## diffusion of the Co vacancy along the coincidence interface of Si-terminated CoSi2(111) with two sheets of graphene, matched at 3:7 surface cells, rotated by 10.9°, graphene strained by 0.1% and 0.1%
rev-vdW-DF2 results
remark: the same calculation in r2SCAN missed its lab check; an idealized interface; the saddle's electronic state is unsure
migration barrier (along [-101]): 1.65 eV
migration barrier (along [1-21]): 1.65 eV
migration barrier in the easiest direction minus the bulk's: -0.75 eV
migration barrier in the easiest direction minus the bulk's, plus the segregation energy: -1.04 eV

## diffusion of the Al interstitial or interstitialcy along the Σ5 (001) twist grain boundary in diamond-cubic Si, net charge +1 e
PBEsol results
remark: not checked against measurements; no finite-size charge correction
migration barrier (along [310]): 1.30 eV
migration barrier (along [-130]): 1.37 eV

## titanium carbide (TiC) (Fm3̄m), vacancy-mediated migration of Cu, substituting for C, as a complex with a vacant C site
optB86b-vdW on r2SCAN geometries results
remark: not checked against measurements; activation energies built on it missed their lab check
migration barrier (in all three dimensions): 2.71 eV
top of the highest hop in which the guest moves (above the lowest guest-vacancy pair): 1.23 eV

## Al monovacancy on the Al termination of D022-type Al₃Ta(001), most stable bulk-truncated termination
PBEsol results
remark: the same calculation in r2SCAN missed its lab check on pure metals' adatoms; this ideal face wouldn't be stable in equilibrium
migration barrier: 0.44 eV

## tantalum nitride (TaN) (P6̄m2), migration of the Al interstitial
RPBE on r2SCAN geometries results
remark: not checked against measurements
migration barrier (within the (001) plane): 2.31 eV
upper bound on the migration barrier (in all three dimensions): 3.90 eV
solution energy at the highest saddle (against bulk Al): 11.58 eV

## wurtzite ZnO (P6₃mc), migration of the Be interstitial, path: the lowest for long-range travel within one plane, charge +2
HSE06 results
remark: not checked against measurements
migration barrier: 0.80 eV
migration volume (positive if pressure raises the barrier): -3.0 Å³
slope of the migration barrier with tensile biaxial strain in the (001) plane: -4 meV/%
slope of the migration barrier with tensile strain under uniaxial stress along [100] (minimum over orientations): -20 meV/%
slope of the migration barrier with tensile strain under uniaxial stress along [100] (maximum over orientations): 8 meV/%

## TiN (Fm-3m), Cu migration by the interstitial mechanism
optB86b-vdW on r2SCAN geometries results
remark: not checked against measurements
migration barrier (in all three dimensions): 1.18 eV
solution energy at the highest saddle (against bulk Cu): 8.81 eV

## C54 TiSi₂ (Fddd), diffusion of Ti-site Cr via Ti vacancies, path: the lowest for long-range travel along one line
r²SCAN results
remark: not checked against measurements
migration barrier: 4.01 eV

## titanium aluminum nitride (TiAlN₂) (I4₁/amd), vacancy-mediated migration of Ag, atomically ordered alloy, impurity substituting for nitrogen and paired with a vacant nitrogen site
HSE06 on r2SCAN geometries results
remark: not checked against measurements; a hybrid on so coarse a k-mesh is unreliable in a metal; activation energies built on it missed their lab check
migration barrier (within the (001) plane): 4.17 eV

## NbN (P-6m2), Mo migration by the vacancy mechanism, on Nb's site, paired with a vacancy of Nb
HSE06 on r2SCAN geometries results
remark: not checked against measurements; a hybrid on so coarse a k-mesh is unreliable in a metal; activation energies built on it missed their lab check
migration barrier (along [001]): 3.34 eV

## the Ti vacancy on Si/Ti-terminated Mn5Si3-type Ti5Si3(10-11), ideal cut, lowest-energy termination
PBEsol results
remark: the same calculation in r2SCAN missed its lab check on pure metals' adatoms; uses lower magnetic states in which it wasn't relaxed; the path runs obliquely to this direction
migration barrier (along [010]): 2.39 eV
activation energy of diffusion, formation plus migration (along [010], stoichiometric crystal at 300 °C): 2.74 eV
migration barrier (across [010]): 2.39 eV
activation energy of diffusion, formation plus migration (across [010], stoichiometric crystal at 300 °C): 2.74 eV

## tantalum carbide (TaC) (Fm3̄m), vacancy-mediated migration of Pt, substituting for C, as a complex with a vacant C site
r²SCAN results
remark: not checked against measurements; activation energies built on it missed their lab check
migration barrier (in all three dimensions): 3.42 eV
top of the highest hop in which the guest moves (above the lowest guest-vacancy pair): 2.82 eV

## TiAl3 (I4/mmm), Cu migration by the vacancy mechanism, on Al's site, paired with a vacancy of Al
RPBE on r2SCAN geometries results
remark: not checked against measurements; activation energies built on it missed their lab check
migration barrier (within the (001) plane): 1.19 eV
upper bound on the migration barrier (in all three dimensions): 1.64 eV
top of the highest hop in which the guest moves (above the lowest guest-vacancy pair): 1.19 eV

## bixbyite In₂O₃ (Ia3̄), migration of the Ar interstitial, path: the lowest for long-range travel, charge 0
r²SCAN results
remark: not checked against measurements
migration barrier: 2.64 eV
migration volume (positive if pressure raises the barrier): 1.3 Å³
slope of the migration barrier with tensile biaxial strain in the (001) plane (minimum over orientations): -123 meV/%
slope of the migration barrier with tensile biaxial strain in the (001) plane (maximum over orientations): 86 meV/%
slope of the migration barrier with tensile strain under uniaxial stress along [110] (minimum over orientations): -68 meV/%
slope of the migration barrier with tensile strain under uniaxial stress along [110] (maximum over orientations): 114 meV/%

## hexagonal La₂O₃ (P3̄m1), migration of the Sb interstitial, path: the lowest for long-range travel within one plane, charge -1
HSE06 results
remark: not checked against measurements
migration barrier: 0.01 eV
migration volume (positive if pressure raises the barrier): 9.0 Å³
slope of the migration barrier with tensile biaxial strain in the (001) plane: 11 meV/%
slope of the migration barrier with tensile strain under uniaxial stress along [100] (minimum over orientations): -7 meV/%
slope of the migration barrier with tensile strain under uniaxial stress along [100] (maximum over orientations): 14 meV/%

## Nb vacancy on Al/Nb-terminated D022 Al3Nb(112), bulk-truncated surface
RPBE results
remark: the same calculation in r2SCAN missed its lab check on pure metals' adatoms; a lower path may exist; uses lower magnetic states in which it wasn't relaxed
migration barrier (along [11-1]): 4.90 eV
activation energy of diffusion, formation plus migration (along [11-1], stoichiometric crystal at 300 °C): 5.28 eV

## niobium carbide (NbC) (Fm3̄m), vacancy-mediated migration of Cu, substituting for C, as a complex with a vacant C site
PBEsol on r2SCAN geometries results
remark: not checked against measurements; the ideal crystal is unstable in this method; activation energies built on it missed their lab check
migration barrier (in all three dimensions): 2.70 eV
top of the highest hop in which the guest moves (above the lowest guest-vacancy pair): 2.41 eV

## tungsten silicide (WSi₂) (I4/mmm), vacancy-mediated migration of Ag, substituting for Si, as a complex with a vacant Si site
r²SCAN results
remark: not checked against measurements; activation energies built on it missed their lab check
migration barrier (within the (001) plane): 0.67 eV
upper bound on the migration barrier (in all three dimensions): 1.72 eV
top of the highest hop in which the guest moves (above the lowest guest-vacancy pair): 0.37 eV

## beta-Ga2O3 (C2/m), Pd migration by the interstitial mechanism, path: the lowest for long-range travel along one line, charge 0
HSE06 results
remark: not checked against measurements
migration barrier: 0.44 eV
migration volume (positive if pressure raises the barrier): -0.9 Å³
slope of the migration barrier with tensile biaxial strain in the (001) plane: 14 meV/%
slope of the migration barrier with tensile strain under uniaxial stress along [100]: -5 meV/%

## quartz (SiO₂) (P3₂21), migration of the Zr interstitial, path: the lowest for long-range travel along one line, charge +2
r²SCAN results
remark: not checked against measurements
migration barrier: 0.42 eV
migration volume (positive if pressure raises the barrier): 6.8 Å³

## diffusion of the Ni vacancy along the Σ9 (221)[1-10] symmetric tilt grain boundary in CsCl-type NiAl
RPBE results
remark: not checked against measurements
migration barrier (along [1-10]): 1.54 eV
migration barrier (along [11-4]): 1.78 eV
migration barrier in the easiest direction minus the bulk's: -0.84 eV
migration barrier in the easiest direction minus the bulk's, plus the segregation energy: -0.97 eV

## Si atom adsorbed on the Ni/Si-terminated (111) surface of L1_2 Ni₃Si, bulk-truncated surface
RPBE results
remark: the same calculation in r2SCAN missed its lab check on pure metals' adatoms; uses lower magnetic states in which it wasn't relaxed
migration barrier: 0.64 eV
activation energy of diffusion, formation plus migration (stoichiometric crystal at 300 °C): 1.46 eV

## Ta (Im3̄m), vacancy-mediated migration of Al, substituting for Ta, as a complex with a vacant Ta site
PBEsol on r2SCAN geometries results
remark: not checked against measurements
migration barrier (in all three dimensions): 0.86 eV
top of the highest hop in which the guest moves (above the lowest guest-vacancy pair): 0.70 eV
solute-vacancy binding energy (positive if they attract): 0.38 eV

## vacant Al site on the Al–Cu-terminated (201̄) surface of the C2/m phase of CuAl, ideal cut, cell with β = 125°
PBEsol results
remark: the same calculation in r2SCAN missed its lab check on pure metals' adatoms; a lower form of the defect may exist; another, rearranged cut of this plane is lower; this ideal face wouldn't be stable in equilibrium
migration barrier (along [0-10]): 0.92 eV
activation energy of diffusion, formation plus migration (along [0-10], stoichiometric crystal at 300 °C): 1.93 eV
migration barrier (across [0-10]): 0.92 eV
activation energy of diffusion, formation plus migration (across [0-10], stoichiometric crystal at 300 °C): 1.93 eV

## diffusion of the Si vacancy in bulk Pnma NiSi
r2SCAN+rVV10 results
remark: the same calculation in r2SCAN missed its lab check
migration barrier: 0.97 eV

## cobalt silicide (CoSi₂) (Fm3̄m), Si vacancy migration, diffusion of a constituent element
PBEsol on r2SCAN geometries results
remark: not checked against measurements; an upper bound; activation energies built on it missed their lab check
migration barrier (in all three dimensions): 1.77 eV

## Nb2N (P-31m), Co migration by the interstitial mechanism
RPBE on r2SCAN geometries results
remark: not checked against measurements; a lower path may be missing
migration barrier (within the (001) plane): 1.30 eV
upper bound on the migration barrier (in all three dimensions): 2.04 eV
solution energy at the highest saddle (against bulk Co): 4.69 eV

## sapphire (Al₂O₃), migration of the F interstitial, path: the lowest for long-range travel within one plane, charge +1
HSE06 results
remark: not checked against measurements
migration barrier: 2.47 eV

## Rh vacancy on Si-terminated B20 RhSi(111), most stable bulk-truncated termination
r²SCAN results
remark: this method missed its lab check on pure metals' adatoms; a lower path may exist; this ideal face wouldn't be stable in equilibrium
migration barrier: 2.08 eV
activation energy of diffusion, formation plus migration (stoichiometric crystal at 300 °C): 3.81 eV

## the Ru adatom on Al/Ru-terminated CsCl-type RuAl(110), ideal cut
RPBE results
remark: the same calculation in r2SCAN missed its lab check on pure metals' adatoms; its lowest form is Ru on Al's site plus Al adatom; uses lower magnetic states in which it wasn't relaxed
migration barrier (along [001]): 0.90 eV
activation energy of diffusion, formation plus migration (along [001], stoichiometric crystal at 300 °C): 2.17 eV
migration barrier counted from the lowest metastable state on its path (along [001]): 0.80 eV
migration barrier (across [001]): 0.90 eV
activation energy of diffusion, formation plus migration (across [001], stoichiometric crystal at 300 °C): 2.17 eV
migration barrier counted from the lowest metastable state on its path (across [001]): 0.80 eV

## 4H-SiC (P6₃mc), migration of the Al interstitial, path: the lowest for long-range travel within one plane, charge +3
r²SCAN results
remark: not checked against measurements
migration barrier: 2.46 eV
migration volume (positive if pressure raises the barrier): 1.4 Å³
slope of the migration barrier with tensile biaxial strain in the (001) plane: 70 meV/%
slope of the migration barrier with tensile strain under uniaxial stress along [100] (minimum over orientations): -3 meV/%
slope of the migration barrier with tensile strain under uniaxial stress along [100] (maximum over orientations): 63 meV/%

## bcc W, diffusion of W-site Ti via W vacancies, path: the lowest for long-range travel
RPBE results
migration barrier: 1.71 eV